Calculated properties

## Na5Cl3Br2 in Immm, no. 71
PBEsol results
harmonic mean of the directional hole effective masses: 1.264 m_e

## WMgCd2O6 in I4/m, no. 87
LDA (VWN) results
harmonic mean of the directional hole effective masses: 3.360 m_e